## gas-phase ion-pair formation e⁻ + Zr(OMe)3 → Zr(OMe)2⁺ + OCH3⁻ + e⁻
PBE0-D3(BJ)//ωB97X-D3(BJ) results
remark: not checked against measurements
thermochemical threshold energy at 0 K: 9.34 eV